Calculated properties

At the DD-PBE0 on HSE06 geometries level, W on Al's site in wurtzite AlN [P63mc] (charge +2, spin 1/2, about Cs symmetry, nucleus: Al with 4 N at 1.86 to 1.95 Å, 3.21 Å from the atom with the most spin, mean of 2 alike) (remark: the isotropic part lacks core polarization) shows a ²⁷Al Fermi contact coupling A_iso of 9.03 MHz and an axial part b of the aluminum-27 hyperfine interaction (A∥ = A_iso + 2b) of 1.08 MHz. According to PBEsol on HSE06 geometries, a Cu_{i}-Ca_{Al} pair in α-Al2O3 (charge +2, spin 1, about C1 symmetry, nucleus: Al with 6 O at 1.80 to 1.99 Å and 1 Cu at 2.27 Å, 2.27 Å from the atom with the most spin) (remark: the isotropic part lacks core polarization) has a ²⁷Al Fermi contact coupling A_iso of -4.79 MHz and an axial part b of the aluminum-27 hyperfine interaction (A∥ = A_iso + 2b) of 0.65 MHz.